With r2SCAN+rVV10, we obtain for La/Nb co-doped orthorhombic Pbcn HfO<sub>2</sub> with 6.25% La and 6.25% Nb on the cation sites (coherent with the (001) plane of the polar phase at -2% biaxial strain, in its own most stable orientation, one SQS supercell (Hf<sub>28</sub>La<sub>2</sub>Nb<sub>2</sub>O<sub>64</sub>)) a volume per cation site of 36.02 Å³ and a mean in-plane stress (positive if tensile) of -1.8 GPa.
Calculations on charge-compensated Gd-doped tetragonal HfO<sub>2</sub> (P42/nmc) with Gd on 6.25% of cation sites and vacancies on 1.56% of O sites (coherent with the (001) plane of the polar phase at -1% biaxial strain, in its own most stable orientation, one SQS supercell (Hf<sub>30</sub>Gd<sub>2</sub>O<sub>63</sub>)) with r2SCAN+rVV10 (remark: the tetragonal cell is distorted, and is tetragonal only on average) yield a volume per cation site of 33.13 Å³.
Calculations on La,P-codoped polar orthorhombic HfO<sub>2</sub> (Pca2₁) with 6.25% La and 6.25% P on the cation sites (zero external stress, single Hf<sub>28</sub>La<sub>2</sub>P<sub>2</sub>O<sub>64</sub> SQS cell, lowest-lying free (unconstrained) switching path found, 32-f.u. cell) with r2SCAN+rVV10 (remark: the polar phase is strongly distorted) yield a volume per cation site (at the transition state) of 34.15 Å³ and a calculated band gap (at the transition state) of 4.50 eV.
Calculations on O-deficient orthorhombic Pca2_1 HfO<sub>2</sub> with uncompensated vacancies on 3.12% of the O sites ((111) film, biaxial strain of 0%, Hf<sub>32</sub>O<sub>62</sub> cell, homogeneous reversal via Pbcm in which oxygen passes through the cation planes) with r2SCAN+rVV10 yield a volume per cation site (at the transition state) of 32.23 Å³ and a calculated band gap (at the transition state) of 2.03 eV.